First-principles data

formula & space group & case & theory & remark & substitution energy E_sub [eV] \\
\hline
Co₃Si & Fm3̄m & point defect Ge(Si), substitution level 1/8 & r2SCAN meta-GGA & - & 0.91 \\
Fe₁₄AlSi & P4/mmm & point defect Cr(Fe) (site 3 of 5), substitution level 1/28 & r2SCAN meta-GGA & doubtful & 0.66 \\